Simulation summary

formula & symmetry & method & result \\
\hline
Ti$_{6}$Ni$_{4}$InGa & I4/mmm & PBEsol & electronic DOS in a window of about ±0.4 eV centered on the Fermi energy 1.096 states/eV per atom; polycrystalline shear modulus in the Voigt-Reuss-Hill approximation 49.12 GPa; Young's modulus (Voigt–Reuss–Hill average) 132.4 GPa; maximum phonon frequency at Γ (simulation cell) 313.2 cm⁻¹; mixing enthalpy with respect to P4/mmm Ti$_{3}$Ni$_{2}$Ga and P4/mmm Ti$_{3}$Ni$_{2}$In 10.29 meV/atom; Poisson's ratio (Voigt–Reuss–Hill average) 0.348 \\
In2AsSb & Cm & BEEF-vdW & formation enthalpy -0.2 eV/atom \\